DFT results

With r2SCAN+rVV10, we obtain for the reaction O-[C3H7Cl2Si]* + MoCl5 → O-MoCl4* + [C3H7Cl2Si]Cl at a full inhibitor layer of trichloro(propyl)silane (bound by Si(nPr)Cl3 + H* → SiC3H7Cl2* + HCl; 2.7 per nm²) on a-Al2O3 (7.2 OH/nm²) (in-plane cell area 1.11 nm²) (remark: one patch of a glass that a learned potential made; the slab has a lower form) a Si–Cl distance of the forming or breaking bond in the activated complex of 2.19 angstrom, a Mo–O distance of the forming or breaking bond in the activated complex of 1.89 angstrom, a Si–O distance of the forming or breaking bond in the activated complex of 2.13 angstrom and a Mo–Cl distance of the forming or breaking bond in the activated complex of 2.55 angstrom.